Calculated properties

Calculations on Ba1 O6 Sb1 Ta1 (No. 149) with LDA yield a ΔH_mix relative to BaTa2O6 (P-31m) and BaSb2O6 (P-31m) of 36.48 meV/atom.